Q: What does HSE06 on r²SCAN geometries give for an O atom (bonded to 2 Ga and 1 Zn; 2.50 Å from the defect) at an O vacancy (charge +2; the missing O was bonded to 2 Ga and 1 Zn; nearest metals Zn at 2.8 Å, Ga at 2.9 Å, Ga at 3.0 Å, Zn at 3.0 Å and Ga at 3.3 Å) in amorphous GaZnO_x (Ga/Zn = 1/2) (remark: such values missed their lab check; a learned potential made the glass; includes a lasting rearrangement of the glass)?
A: The quadrupole coupling C_Q of ¹⁷O is 4.22 MHz.

Task: estimate the LAK on r²SCAN geometries result for an O atom (bonded to 4 Zn; 3.38 Å from the defect) at an O vacancy (charge 0; the missing O was bonded to 4 Zn; nearest metals Zn at 1.7 Å, Zn at 1.8 Å, Zn at 1.9 Å, Zn at 2.1 Å and Zn at 3.2 Å) in amorphous InZnO_x (In/Zn = 1/5) (remark: such values missed their lab check; a learned potential made the glass; it may ionize in a larger cell; the sign means little, as η is near 1).
Answer: quadrupole coupling C_Q of ¹⁷O 3.61 MHz